Computed values

triclinic Sn₄Sc₈O₁₁F₁₀ in P1; r2SCAN+rVV10; formation energy: -3.45 eV per atom
monoclinic MnSr₂TeO₆ in P2₁/c; r2SCAN+U; largest atomic moment: 4.19 μB; magnetisation: 0.00 T; lead of parallel spins over the best other order: -28 meV per magnetic atom